Simulation summary

Cl1 S1 Sc1 in Pmmn, #59 by r2SCAN+D4 (remark: without LO-TO splitting) => highest zone-center phonon 343 cm⁻¹
delafossite AgScO$_{2}$ by r²SCAN => magnetic moment 0.0 μB per atom